Task: estimate the HSE06 result for ordered Cd0.2Hg0.8S0.4Se0.6 (Imm2, no. 44).
Answer: CBM effective mass 0.03 m₀

Q: What does PBEsol give for the titanium silicide Ti5Si3 (I4/mcm, no. 140)?
A: The DOS within ~0.4 eV of E_F is 1.021 states/eV per atom.

Q: What does SOGGA give for the (110) surface of NpSb2 (Cmce) (4.3 Å film)?
A: The DOS within ~0.4 eV of E_F is 2.303 states/eV per atom, the DOS spin polarization near E_F is 93.71 % and the maximum atom-resolved spin moment is 3.823 μ_B.

Task: estimate the r²SCAN+rVV10+SOC result for V substituting for Si in ZrNi2Si2 (I4/mmm) (1 in 10).
Answer: energy of substitution 2.91 eV

Task: estimate the r2SCAN result for ordered Pb5MgTe1.5Se3S1.5 (I4/mmm, no. 139).
Answer: CBM effective mass 0.15 m₀

Q: What does r²SCAN+rVV10 give for a 2D form of cobalt telluride CoTe (P4/nmm, no. 129) (3L)?
A: The DOS within ~0.2 eV of E_F is 0.914 states/eV per atom.

Q: What does PBEsol+D3 give for a 2D form of magnesium cadmium chloride MgCd2Cl6?
A: The VBM depth below vacuum is 8.04 eV.

Q: What does HSE06 give for neutral antisite Ge on the W sublattice (Ge_W) (next to 3 Ge and 7 Si) in ordered W0.6Mo0.4Ge0.2Si1.8 (Fmm2, no. 42) (45-atom simulation cell)?
A: The DOS within ~0.4 eV of E_F is 0.153 states/eV per atom.

Q: What does HSE06 give for ordered Hg0.25Cd0.75S (Amm2, no. 38)?
A: The calculated band gap is 1.44 eV.

Task: estimate the PBEsol result for a neutral Ti vacancy (V_Ti) (next to 4 Mo, 4 Pt and 6 Ti) in intermetallic Ti3Mo2Pt (P4/mmm, no. 123) (24-atom supercell, elemental reference states).
Answer: energy of formation 3.50 eV

Task: estimate the r2SCAN result for a (001) slab of hafnium titanium nitride HfTiN (C2/m, no. 12) (slab thickness = 9.7 Å).
Answer: surface energy per unit area 1.95 J m-2

Q: What does PBEsol give for a neutral Ag vacancy (V_Ag) in intermetallic CaAg2 (Imma, no. 74) (24-atom simulation cell)?
A: The DOS within ~0.4 eV of E_F is 0.428 states/eV per atom.

Task: estimate the PBEsol result for neutral antisite Al on the As sublattice (Al_As) in ordered Ga0.5Al0.5As0.5Sb0.5 (P3m1, no. 156) (36-atom simulation cell) (remark: doubtful: the moment doesn't fit the electron count, so bands are partly filled on this k-mesh).
Answer: calculated energy gap between occupied and unoccupied states 0.000 eV

Task: estimate the r²SCAN+rVV10 result for the (101) surface of WNi3Zn2 (P4/mmm) (12.9 Å film).
Answer: surface energy per unit area 2.71 J m-2

Task: estimate the r²SCAN+rVV10 result for Zn substituting for Cu (site 2 of 3) in Cu2O3 (Cmmm) (1 in 12).
Answer: DOS within ~0.4 eV of E_F 0.402 states/eV per atom, DOS spin polarization near E_F -15.82 %, total spin moment m_s of the cell 6.731 μ_B and maximum atom-resolved spin moment 0.650 μ_B

Q: What does r2SCAN give for Ga-site Cd (Cd_Ga) in intermetallic Mg2Zn3Ga4 (Fmmm, no. 69) (1/16 substitution)?
A: The energy of substitution is -0.03 eV.

Q: What does HSE06 give for Sn-site Sb (Sb_Sn) in intermetallic SrIrZnSn (R3m, no. 160) (1/8 substitution)?
A: The DOS within ~0.4 eV of E_F is 0.295 states/eV per atom.

Task: estimate the r²SCAN+D3(BJ) result for Te-site Bi (Bi_Te) (site 1 of 2) in ordered PtS0.4Se1.2Te0.4 (P1, no. 1) (1/4 substitution).
Answer: DOS within ~0.4 eV of E_F 0.223 states/eV per atom

Q: What does r2SCAN give for intermetallic Ti2Au(001) (I4/mmm, no. 139) (slab thickness = 5.6 Å)?
A: The average distance from each atom to its closest neighbor is 2.809 Å, the slab thickness between the outermost nuclei is 3.662 Å and the closest atom–atom distance is 2.809 Å.

Task: estimate the r²SCAN+SOC result for Nb-site vanadium (site 2 of 2) in intermetallic NbIr (Pmma, no. 51) (1/12 substitution) (remark: doubtful: it includes the strain energy of another functional's geometry).
Answer: energy of substitution 0.21 eV

Task: estimate the PET-OMat-S (machine-learned potential) result for Ba2VSeS3 (P21, no. 4).
Answer: formation energy per atom -1.55 eV per atom

Q: What does PET-OMAD-S (machine-learned potential) give for intermetallic Zr2Pt2GaBi (I-42d, no. 122)?
A: The formation energy per atom is -0.87 eV per atom.

Q: What does PBEsol give for a (101)-oriented slab of Ra2TeH2 (about 8 Å thick, orientation given in the ordered crystal's axes, with fluorine in place of the outermost hydrogen)?
A: The conduction band minimum below the vacuum level is 0.88 eV.

Q: What does PBEsol+DMFT give for the (100) surface of TlCuBiCl6 (C2) (10.4 Å film) (remark: doubtful: the run may have ended in a false, metastable or unconverged electronic or spin state)?
A: The largest long-lived d-shell local moment in the paramagnetic state is 0.974 μ_B and the max. instantaneous d moment is 0.990 μ_B.

Q: What does r2SCAN give for intermetallic Y3IrPd2Al3(10-10) (P-62m, no. 189) (slab thickness = 6.0 Å)?
A: The surface energy per unit area is 1.35 J m-2.

Task: estimate the WC result for La5AuSn2 (Pbam) (remark: doubtful: it includes the strain energy of another functional's geometry).
Answer: formation energy per atom -0.64 eV per atom

Q: What does LDA give for intermetallic Ta2Nb5Rh (I4/mmm, no. 139)?
A: The DOS within ~0.4 eV of E_F is 0.852 states/eV per atom.

Task: estimate the MACE-MPA-0 (machine-learned potential) result for Al-site Hg (Hg_Al) (site 8 of 15) in intermetallic Co4Al13 (Pnnm, no. 58) (1/78 substitution).
Answer: energy of substitution 1.36 eV

Q: What does MVS give for corundum-type Ti2O3 (R-3c, no. 167)?
A: The DOS within ~0.4 eV of E_F is 0.553 states/eV per atom.

Q: What does r²SCAN+rVV10 give for a neutral Se vacancy (V_Se) (site 1 of 6) in TaPt3Se6Te2 (P3m1, no. 156) (36-atom simulation cell)?
A: The DOS within ~0.4 eV of E_F is 0.300 states/eV per atom.

Q: What does BLYP give for K2N2F(010) (C2/m, no. 12) (slab thickness = 5.7 Å)?
A: The vacuum work function is 0.87 eV.

Q: What does HSE06 give for the iron manganese sulfide FeMn2S4 (Cm, no. 8)?
A: The maximum atom-resolved spin moment is 4.043 μ_B.